Simulation summary

Compound & Symmetry & System & Functional & Specific surface energy [J m-2] \\
\hline
orthorhombic yttrium palladium germanide YPdGe & Imm2 & (010) surface plane & r2SCAN meta-GGA & 1.53 \\
monoclinic Ta-Ni compound Ta2Ni7 & C2/m & (010) surface plane, NM calculation & r2SCAN meta-GGA & 2.60 \\
tetragonal mercury gallium aluminum sulfide HgGaAlS4 & I-4 & (103) surface plane & r2SCAN meta-GGA & 0.58 \\
hexagonal Gd-Ni compound GdNi5 & P6/mmm & (10-10) surface plane & r2SCAN meta-GGA & 2.03 \\